Task: estimate the PBEsol+SOC result for SnSTe [R-3m].
Answer: density of states within about 0.2 eV of the Fermi level 0.314 states/eV per atom

Q: What does r²SCAN+D3(BJ) give for MgRh₅ [R32]?
A: The volume is 13.8 Å³ per atom.

Task: estimate the DSH result for Ba₂ScVO₆ [Fm3̄m].
Answer: computed band gap 3.45 eV

Q: What does LDA give for NbB₄ [P6₃/mmc]?
A: The energy of formation is -0.24 eV per atom.

Q: What does HSE06 give for CaTl₂I₄ [C2/m] (under uniaxial strain of -3.6% in the [010] direction, other dimensions fixed)?
A: The computed smallest direct gap is 3.452 eV.

Q: What does PBEsol give for RhIn₂ [Cmc2₁] (+1.5% uniaxial deformation along [001]) (remark: without LO-TO splitting)?
A: The top optical phonon is 228 cm⁻¹.

Q: What does HSE06 give for Nb₄B₂SnAs [P6̄m2]?
A: The density of states within about 0.2 eV of the Fermi level is 0.302 states/eV per atom.

Task: estimate the HSE06 result for MgHg3RhNi [C2/m] (at 8 GPa).
Answer: computed band gap 0.00 eV